Simulation summary

Q: What does r2SCAN meta-GGA give for Hf on La's site next to Si on La's site in hexagonal La2O3 (space group P-3m1) (charge +2, at a 4-fold site of O, C1 but nearly Cs symmetry, atom: the defect's Si, with 4 O as neighbours)?
A: The single-atom spring constant k_max along the stiffest direction with all other atoms clamped is 45.4 eV/Å², the second-largest eigenvalue of the single-atom Hessian (all other atoms frozen) is 40.2 eV/Å² and the minimum principal value of the onsite force-constant tensor Φii (all other atoms clamped) is 33.2 eV/Å².

Task: estimate the r2SCAN meta-GGA result for a silicon–vacancy defect pair (Si_In–Va_In) in zincblende indium(III) phosphide (charge -1, C1 symmetry, atom: the defect's Si, with 4 P as neighbours) (remark: a nearby empty level may soften the modes too much).
Answer: single-atom spring constant k_max along the stiffest direction with all other atoms clamped 13.7 eV/Å², second-largest eigenvalue of the single-atom Hessian (all other atoms frozen) 10.9 eV/Å² and minimum principal value of the onsite force-constant tensor Φii (all other atoms clamped) 10.7 eV/Å²

Q: What does r2SCAN meta-GGA give for a carbon–vacancy defect pair (C_N–Va_B) in c-boron nitride (charge -2, C3v symmetry, atom: the defect's C, with 3 B as neighbours)?
A: The single-atom spring constant k_max along the stiffest direction with all other atoms clamped is 42.3 eV/Å², the second-largest eigenvalue of the single-atom Hessian (all other atoms frozen) is 41.5 eV/Å² and the minimum principal value of the onsite force-constant tensor Φii (all other atoms clamped) is 15.1 eV/Å².

Task: estimate the r2SCAN meta-GGA result for a carbon–nitrogen defect pair (C_O–N_O) in ferroelectric orthorhombic hafnium dioxide (charge -1, at a 4-fold site of O, C1 symmetry, atom: the defect's C, with 1 N, 4 Hf and 1 O as neighbours).
Answer: single-atom spring constant k_max along the stiffest direction with all other atoms clamped 23.2 eV/Å², second-largest eigenvalue of the single-atom Hessian (all other atoms frozen) 19.3 eV/Å² and minimum principal value of the onsite force-constant tensor Φii (all other atoms clamped) 11.7 eV/Å²

Q: What does r2SCAN meta-GGA give for La on Hf's site next to P on Si's site in HfSiO4 (space group I41/amd) (charge 0, C2v symmetry, atom: the defect's P, with 4 O as neighbours)?
A: The single-atom spring constant k_max along the stiffest direction with all other atoms clamped is 73.8 eV/Å², the second-largest eigenvalue of the single-atom Hessian (all other atoms frozen) is 64.1 eV/Å² and the minimum principal value of the onsite force-constant tensor Φii (all other atoms clamped) is 56.0 eV/Å².

Task: estimate the r2SCAN meta-GGA result for a substitutional aluminum impurity at the indium site in c-indium sesquioxide (charge 0, S6 symmetry, atom: the defect's Al, with 6 O as neighbours).
Answer: single-atom spring constant k_max along the stiffest direction with all other atoms clamped 13.6 eV/Å², second-largest eigenvalue of the single-atom Hessian (all other atoms frozen) 13.3 eV/Å² and minimum principal value of the onsite force-constant tensor Φii (all other atoms clamped) 10.2 eV/Å²

Task: estimate the r2SCAN meta-GGA result for a carbon–titanium defect pair (C_N–Ti_Al) in 2H-aluminium nitride (charge 0, C3v symmetry, atom: the defect's C, with 1 Ti and 3 Al as neighbours).
Answer: single-atom spring constant k_max along the stiffest direction with all other atoms clamped 25.9 eV/Å², second-largest eigenvalue of the single-atom Hessian (all other atoms frozen) 21.9 eV/Å² and minimum principal value of the onsite force-constant tensor Φii (all other atoms clamped) 21.8 eV/Å²

Q: What does r2SCAN meta-GGA give for a lanthanum–oxygen defect pair (La_Al–O_i) in corundum (aluminium oxide) (charge 0, C1 symmetry, atom: the defect's O, with 1 O, 1 Al and 1 La as neighbours)?
A: The single-atom spring constant k_max along the stiffest direction with all other atoms clamped is 41.4 eV/Å², the second-largest eigenvalue of the single-atom Hessian (all other atoms frozen) is 24.9 eV/Å² and the minimum principal value of the onsite force-constant tensor Φii (all other atoms clamped) is 8.68 eV/Å².

Task: estimate the r2SCAN meta-GGA result for a gallium–nitrogen defect pair (Ga_Ge–N_O) in rutile germanium oxide (charge +4, C1 symmetry, atom: the defect's N, with 2 O as neighbours).
Answer: single-atom spring constant k_max along the stiffest direction with all other atoms clamped 50.3 eV/Å², second-largest eigenvalue of the single-atom Hessian (all other atoms frozen) 46.3 eV/Å² and minimum principal value of the onsite force-constant tensor Φii (all other atoms clamped) 9.40 eV/Å²

Task: estimate the r2SCAN meta-GGA result for a phosphorus–phosphorus defect pair (P_N–P_N) in wurtzite gallium(III) nitride (charge 0, Cs symmetry, atom: the defect's P, with 4 Ga as neighbours).
Answer: single-atom spring constant k_max along the stiffest direction with all other atoms clamped 23.3 eV/Å², second-largest eigenvalue of the single-atom Hessian (all other atoms frozen) 22.2 eV/Å² and minimum principal value of the onsite force-constant tensor Φii (all other atoms clamped) 21.0 eV/Å²

Task: estimate the r2SCAN meta-GGA result for a carbon–carbon defect pair (C_S–C_S) in molybdenite (molybdenum(IV) sulfide) (space group P6_3/mmc) (2H polytype, at the measured lattice, charge -1, D3h symmetry, atom: the other of the defect's two C, with 1 C and 3 Mo as neighbours).
Answer: single-atom spring constant k_max along the stiffest direction with all other atoms clamped 18.9 eV/Å², second-largest eigenvalue of the single-atom Hessian (all other atoms frozen) 18.6 eV/Å² and minimum principal value of the onsite force-constant tensor Φii (all other atoms clamped) 15.0 eV/Å²

Q: What does r2SCAN meta-GGA give for a boron–titanium defect pair (B_Mg–Ti_Mg) in MgO (magnesia) (space group Fm-3m) (charge -1, Cs symmetry, atom: the defect's B, with 1 O, 1 Ti and 2 Mg as neighbours)?
A: The single-atom spring constant k_max along the stiffest direction with all other atoms clamped is 26.1 eV/Å², the second-largest eigenvalue of the single-atom Hessian (all other atoms frozen) is 9.33 eV/Å² and the minimum principal value of the onsite force-constant tensor Φii (all other atoms clamped) is 6.44 eV/Å².